Computed values

When the ligand transfer F* + SiCl4 → Cl* + SiFCl3, which hands Cl to a top Zn atom (originally bonded to 4 F and 1 O) on surface-fluorinated wurtzite ZnO(101̄0), θ(F) = 11.9 nm⁻² (1.34 nm² cell) is calculated with r²SCAN+rVV10 (remark: the surface is metastable, as it has a lower form), the Bader charge of the reacting Zn atom at the transition state is 1.42 e, the Bader charge of the reacting F atom at the transition state is -0.87 e, the Bader charge of the reacting Si atom at the transition state is 3.04 e and the Bader charge of the reacting Cl atom at the transition state is -0.64 e.